Computed values

| Formula | Symmetry | Functional | Result |
|---|---|---|---|
| monoclinic Cl3 Sc1 Y1 | #12 | r2SCAN+rVV10 | net magnetic moment μ 0.00 μ_B/atom |
| hexagonal Na1 Sb1 Sr1 | #189 | r2SCAN+rVV10 | volumetric mass density 4.09 g/cm3; energy relative to the most stable decomposition products -79 meV per atom; cohesive energy 2.99 eV per atom |